formula  symmetry  system  functional  energy of formation [eV]
strontium niobium oxide (Sr7Nb6O21)  No. 148  neutral vacancy on the Nb sublattice, Nb-rich chemical potential, lattice site 6c, frac. coords. [0, 0, 0.31]  r2SCAN  2.35
barium molybdenum telluride (BaMo3Te3)  No. 176  neutral vacancy on the Te sublattice, tellurium-rich environment  r²SCAN+rVV10  3.10
yttrium silicide (Y5Si3)  No. 193  neutral vacancy on the Y sublattice, under Y-rich growth conditions, lattice site 4d (1/3, 2/3, 0)  r2SCAN  2.30
yttrium aluminum nitride (YAl7N8)  No. 8  neutral vacancy on the N sublattice, N-rich growth, Wyckoff site 4b at x = 0.03, y = 0.27, z = 0.2  r2SCAN  4.50
barium aluminum silicide (Ba3Al2Si2)  No. 71  neutral vacancy on the Si sublattice, silicon-rich environment  r2SCAN  2.30
BaTi2O5  Pnma  neutral Ti vacancy, site 4c at 0.27 0.25 0.9, Ti-rich  r2SCAN  13.63
orthorhombic ruthenium diboride  -  neutral vacancy on the B sublattice, boron-rich environment  r2SCAN  0.90
silver phosphide (Ag3P11)  No. 8  neutral vacancy on the Ag sublattice, 2a position, fractional coordinates 0.29, 0, 0.03, silver-rich environment  r2SCAN  0.75
B2 AlIr  -  neutral vacancy on the Al sublattice, aluminum-rich environment  r2SCAN  1.48
CaZn2As2  P-3m1  neutral Ca vacancy, Ca-rich  r2SCAN  3.65
τ-manganese aluminum  -  neutral vacancy on the Mn sublattice, manganese-rich environment  r2SCAN  1.57
Nb2CS MAX phase  P63/mmc  neutral S vacancy, S-rich  r2SCAN  2.72
monoclinic GaAlO3  C2/m  neutral Al vacancy, Al-rich  r2SCAN  13.26
gamma-tungstic oxide  -  neutral vacancy on the W sublattice, Wyckoff position 4e at (0.47, 0.53, 0.72), W-rich limit  r2SCAN  13.67
perovskite calcium tin oxide  -  neutral vacancy on the Ca sublattice, calcium-rich environment  r2SCAN  10.40
AlPSZn  No. 160  neutral vacancy on the Al sublattice, aluminum-rich environment  r2SCAN  5.43